Calculated properties

alpha-alumina, interstitial iron atom, charge -1, spin 1/2, about C1 symmetry, nucleus: Al with 6 O at 1.84 to 1.98 Å and 1 Fe at 2.26 Å, 2.26 Å from the atom with the most spin by HSE06 (remark: this charge is never the stable one) -> quadrupole coupling constant C$_{Q}$(²⁷Al) -8.86 MHz, quadrupolar asymmetry parameter η$_{Q}$ 0.50, spin density integrated over the atom's Voronoi cell 0.003 electrons, s contribution to the site's PAW-sphere spin magnetisation -0.002 electrons, p-projected spin magnetization within the atom's PAW sphere -0.002 electrons
wurtzite AlN [P63mc], As on N's site, charge +3, spin 1/2, about C1 symmetry, nucleus: Al with 4 N at 1.87 to 1.97 Å, 3.13 Å from the atom with the most spin by HSE06 -> quadrupole coupling constant C$_{Q}$(²⁷Al) 8.46 MHz, quadrupolar asymmetry parameter η$_{Q}$ 0.17, spin density integrated over the atom's Voronoi cell 0.004 electrons, s contribution to the site's PAW-sphere spin magnetisation 0.001 electrons, p-projected spin magnetization within the atom's PAW sphere 0.002 electrons
wurtzite GaN [P63mc], Al on Ga's site next to a vacancy of Ga, charge 0, spin 3/2, about Cs symmetry, nucleus: Al with 4 N at 1.87 to 1.91 Å, part of the defect, 4.7 Å from the atom with the most spin by PBEsol on HSE06 geometries -> quadrupole coupling constant C$_{Q}$(²⁷Al) 3.16 MHz, spin density integrated over the atom's Voronoi cell 0.003 electrons